R3m NiS(11-20) on R-3m RbErS2(10-14) | r²SCAN+rVV10 with HSE06 band edges (remark: this method failed a lab check: a barrier's change between two metals on one substrate; 4f levels left out) | electron injection barrier 2.35 eV | hole injection barrier 0.813 eV
Ag with Mg in solid solution (600 K) | DFT (r2SCAN) | intergranular segregation free energy -0.066 eV | lowest site segregation energy ΔE_seg -0.066 eV | solute-induced volume change ΔV per solute atom 0.629 Å^3